1. PdNiTe2Se2 (space group No. 10), (1,1) superlattice: PET-OMat-S (machine-learned potential) isotropic shear modulus μ (Hill approximation) 23.05 GPa, E_Hill 60.34 GPa, highest phonon frequency at q = 0 for the cell used in the calculation 240.6 1/cm
2. Fe2Rh2N (space group No. 123): SevenNet-0 (machine-learned potential) isotropic shear modulus μ (Hill approximation) 55.49 GPa, E_Hill 155.1 GPa, elastic tensor component C11 332.1 GPa, elastic tensor component C12 226.8 GPa, elastic tensor component C13 162.3 GPa, elastic tensor component C33 520.8 GPa
3. FePdNi2 (space group P4/mmm): EAM (force field) isotropic shear modulus μ (Hill approximation) 52.28 GPa, E_Hill 140.1 GPa, elastic tensor component C11 182.2 GPa, elastic tensor component C12 132.2 GPa, elastic tensor component C13 127.1 GPa, elastic tensor component C33 178.8 GPa
4. CdHgAs4 (space group No. 22), (1,1) superlattice: PET-OMAD-S (machine-learned potential) isotropic shear modulus μ (Hill approximation) 16.74 GPa, E_Hill 44.00 GPa, highest phonon frequency at q = 0 for the cell used in the calculation 246.8 1/cm, Poisson's ratio (Voigt–Reuss–Hill average) 0.314, isotropic aggregate V_P 3.023 km s⁻¹, transverse sound velocity v_t of the polycrystalline aggregate 1.573 km s⁻¹
5. Ti4Ta2AlCrC4 (space group No. 164), (2,2) superlattice: PET-OMat-S (machine-learned potential) isotropic shear modulus μ (Hill approximation) 114.6 GPa, E_Hill 288.6 GPa
6. TiWAlC (space group No. 186): PET-OMAD-S (machine-learned potential) isotropic shear modulus μ (Hill approximation) 114.8 GPa, E_Hill 281.2 GPa, elastic tensor component C11 306.0 GPa, elastic tensor component C12 95.14 GPa, elastic tensor component C13 106.3 GPa, elastic tensor component C33 308.5 GPa
7. TaTiCo4Al2 (space group No. 123), (1,1) superlattice: PET-OMat-S (machine-learned potential) isotropic shear modulus μ (Hill approximation) 68.19 GPa, E_Hill 181.2 GPa, elastic tensor component C11 221.2 GPa, elastic tensor component C12 143.6 GPa, elastic tensor component C13 152.0 GPa, elastic tensor component C33 255.4 GPa
8. EuSrAu2As2 (space group P-3m1): PET-OMat-S (machine-learned potential) isotropic shear modulus μ (Hill approximation) 28.91 GPa, E_Hill 74.24 GPa, elastic tensor component C11 122.5 GPa, elastic tensor component C12 53.89 GPa, elastic tensor component C13 33.16 GPa, elastic tensor component C33 65.30 GPa
9. RbKCl2 (space group No. 123), (1,1) superlattice: RPBE isotropic shear modulus μ (Hill approximation) 6.48 GPa, E_Hill 16.96 GPa, Poisson's ratio (Voigt–Reuss–Hill average) 0.309, isotropic aggregate V_P 3.078 km s⁻¹, transverse sound velocity v_t of the polycrystalline aggregate 1.619 km s⁻¹, elastic-constant Debye temperature T_D 168.3 K; vs measured: K0.5Rb0.5Cl (alloy, rock salt, Fm-3m): shear modulus 8.34 GPa (300 K, Hill average from single-crystal constants, resonance), Poisson's ratio 0.288 (300 K, Hill average from single-crystal constants, resonance), longitudinal speed of sound 3.393 km/s (300 K, Hill average from single-crystal constants, resonance), transverse speed of sound 1.851 km/s (300 K, Hill average from single-crystal constants, resonance), Debye temperature 191 K (300 K, from elastic constants, Hill average from single-crystal constants, resonance)
10. CuAu-ordered Ga2SbAs, (1,1) superlattice: r2SCAN meta-GGA isotropic shear modulus μ (Hill approximation) 39.68 GPa, E_Hill 97.99 GPa, Poisson's ratio (Voigt–Reuss–Hill average) 0.235, Vickers hardness (empirical model) 5.992 GPa, isotropic aggregate V_P 4.597 km s⁻¹, transverse sound velocity v_t of the polycrystalline aggregate 2.707 km s⁻¹
11. MoTeSe (space group No. 160): PET-MAD-S 1.6+D3(BJ) (machine-learned potential) isotropic shear modulus μ (Hill approximation) 32.95 GPa, E_Hill 79.34 GPa, elastic tensor component C11 151.2 GPa, elastic tensor component C12 27.55 GPa, elastic tensor component C13 12.63 GPa, elastic tensor component C33 51.26 GPa
12. HfZrTi2N2 (space group P21), 2 + 2 superlattice: PET-MAD-S 1.6 (machine-learned potential) isotropic shear modulus μ (Hill approximation) 111.5 GPa, E_Hill 276.8 GPa
13. In2Ga2P2BiSb (space group P3m1), 1 + 1 superlattice: PET-MAD-S 1.6 (machine-learned potential) isotropic shear modulus μ (Hill approximation) 20.76 GPa, E_Hill 54.35 GPa, elastic tensor component C11 67.66 GPa, elastic tensor component C12 32.12 GPa, elastic tensor component C13 32.81 GPa, elastic tensor component C33 104.0 GPa
14. PtAs2 (space group C2/c): MACE-MPA-0 (machine-learned potential) isotropic shear modulus μ (Hill approximation) 51.80 GPa, E_Hill 134.8 GPa, highest phonon frequency at q = 0 for the cell used in the calculation 269.2 1/cm, Poisson's ratio (Voigt–Reuss–Hill average) 0.301, isotropic aggregate V_P 4.424 km s⁻¹, transverse sound velocity v_t of the polycrystalline aggregate 2.362 km s⁻¹
15. LaYNi2C4 (space group Pmm2), 1 + 1 superlattice: PET-OMat-S (machine-learned potential) isotropic shear modulus μ (Hill approximation) 73.44 GPa, E_Hill 188.5 GPa, Poisson's ratio (Voigt–Reuss–Hill average) 0.283, isotropic aggregate V_P 6.245 km s⁻¹, transverse sound velocity v_t of the polycrystalline aggregate 3.435 km s⁻¹, elastic-constant Debye temperature T_D 483.4 K
16. MnFe2Co (space group No. 187): PET-OMat-S (machine-learned potential) isotropic shear modulus μ (Hill approximation) 127.2 GPa, E_Hill 314.3 GPa, elastic tensor component C11 368.1 GPa, elastic tensor component C12 98.85 GPa, elastic tensor component C13 106.7 GPa, elastic tensor component C33 427.7 GPa
17. MnCo3 (space group No. 25): MEAM (force field) isotropic shear modulus μ (Hill approximation) 70.55 GPa, E_Hill 188.1 GPa, highest phonon frequency at q = 0 for the cell used in the calculation 263.6 1/cm
18. CuAu-ordered Ga2PAs (space group P-4m2): PET-OMAD-S (machine-learned potential) isotropic shear modulus μ (Hill approximation) 40.54 GPa, E_Hill 102.3 GPa, elastic tensor component C11 134.0 GPa, elastic tensor component C12 27.91 GPa, elastic tensor component C13 53.07 GPa, elastic tensor component C33 106.5 GPa
19. Ga4P2SbAs (space group No. 6), (2,2) superlattice: PET-OMAD-S (machine-learned potential) isotropic shear modulus μ (Hill approximation) 37.17 GPa, E_Hill 93.93 GPa
20. WS2 (space group P63/mmc): optB88-vdW isotropic shear modulus μ (Hill approximation) 39.78 GPa, E_Hill 97.59 GPa, elastic tensor component C11 238.2 GPa, elastic tensor component C12 56.12 GPa, elastic tensor component C13 11.36 GPa, elastic tensor component C33 52.27 GPa; vs measured: WS2 (P63/mmc): Young's modulus 302.4 GPa (monolayer)
21. Ni3Sn2BiSb (space group No. 6), (2,2) superlattice: PET-OMat-S (machine-learned potential) isotropic shear modulus μ (Hill approximation) 36.81 GPa, E_Hill 97.24 GPa, Poisson's ratio (Voigt–Reuss–Hill average) 0.321, isotropic aggregate V_P 3.887 km s⁻¹, transverse sound velocity v_t of the polycrystalline aggregate 1.996 km s⁻¹, elastic-constant Debye temperature T_D 249.0 K
22. MgHgTe2 (space group No. 156): SevenNet-0+D3(BJ) (machine-learned potential) isotropic shear modulus μ (Hill approximation) 8.75 GPa, E_Hill 24.46 GPa, elastic tensor component C11 52.29 GPa, elastic tensor component C12 36.28 GPa, elastic tensor component C13 31.37 GPa, elastic tensor component C33 56.51 GPa
23. Hf6AlSn (space group No. 200): PET-OMat-S (machine-learned potential) isotropic shear modulus μ (Hill approximation) 46.26 GPa, E_Hill 121.2 GPa, elastic tensor component C11 194.4 GPa, elastic tensor component C12 61.78 GPa, elastic tensor component C44 36.23 GPa, highest phonon frequency at q = 0 for the cell used in the calculation 227.7 1/cm
24. MnFeNi2 (space group No. 139): MEAM (force field) (remark: doubtful: it relaxed to a cell whose proportions differ from the given one's by over 8%) isotropic shear modulus μ (Hill approximation) 63.99 GPa, E_Hill 171.3 GPa, highest phonon frequency at q = 0 for the cell used in the calculation 267.8 1/cm, Poisson's ratio (Voigt–Reuss–Hill average) 0.338, isotropic aggregate V_P 5.657 km s⁻¹, transverse sound velocity v_t of the polycrystalline aggregate 2.797 km s⁻¹